First-principles data

[PBEsol on HSE06 geometries] cubic Y2O3 (Ia-3), Zn on Y's site, charge 0, spin 1/2, on the Y site with 6 O at a mean 2.28 Å, about C1 symmetry, nucleus: Y with 6 O at 2.23 to 2.37 Å, 2.37 Å from the atom with the most spin (remark: a lower, rearranged state exists; the isotropic part lacks core polarization): ⁸⁹Y isotropic hyperfine coupling constant = 4.01 MHz, A_dip(⁸⁹Y) (A∥ = A_iso + 2A_dip) = 0.08 MHz
[HSE06 on r2SCAN geometries] amorphous In-Zn mixed oxide with a molar In-to-Zn ratio of 1:3, O atom (bonded to 2 In and 2 Zn; 3.19 Å from the defect) at an O vacancy with one H 3.5 Å away (charge -1; as H on metal; the missing O was bonded to 1 In and 3 Zn; the metals nearest to the vacant site are Zn at 1.5 Å, Zn at 2.0 Å, Zn at 2.1 Å, In at 2.1 Å and In at 3.5 Å) (remark: such values missed their lab check; a learned potential made the glass; it may ionize in a larger cell; metals trap two of the electrons, and in HSE06 such forms are almost never as stable as charge +1): ¹⁷O NMR quadrupolar coupling parameter C_Q = 3.04 MHz
[r2SCAN with a full core hole] amorphous In-Ga-Zn oxide (In:Ga:Zn = 3:2:1), O atom (neighbours Zn at 1.91 Å (which has 4 O), In at 2.16 Å (5 O), In at 2.24 Å (6 O), In at 2.33 Å (6 O)), defect-free, quenched sample 2, 1 eV broadening, energy scale calibrated to ZnO's measured peak (remark: not checked against measurements; a learned potential made the glass): O K-edge XANES peak height (absolute cross section, peak 1 of 3) = 1.27 Mb, σ_peak (O K-edge, 2nd of 3 peaks) = 0.85 Mb, O K-edge absorption cross section at the 3rd of 3 peaks = 0.45 Mb
[HSE06 ΔSCF] fully strained Al₀.₂₅Ga₀.₇₅N on (0001) GaN, Ga atom (bonded to 3 N at 1.97 to 2.08 Å and 1 Ga at 2.67 Å; 1.8 Å from the defect's centre; 3.5 Å into the GaN from the interface at the Ga face (0001) of GaN) at an N vacancy (charge -1; 4.2 Å into the GaN from the interface at the Ga face (0001) of GaN) in a stack (remark: atoms' shifts narrowly missed their lab check; one small model of the interface; the alloy is an ordered stand-in): Ga 2p core-level shift (CLS) referenced to the same atom in the defect-free cell = -0.86 eV